Simulation summary

| crystal | space group | functional | remark | structural energy difference relative to the I41/a form [meV atom⁻¹] |
|---|---|---|---|---|
| PbWO4 | Cmcm | PBEsol | doubtful: two programs disagree under PBEsol | 39.67 |
| SrWO₄ | P2/c | PBE0 | doubtful: it includes the strain energy of another functional's geometry | 59.38 |
| fergusonite YNbO4 | C2/c | PBEsol | - | -6.17 |
| BaWO₄ | P2₁/m | Hartree-Fock | doubtful: it includes the strain energy of another functional's geometry | 164.8 |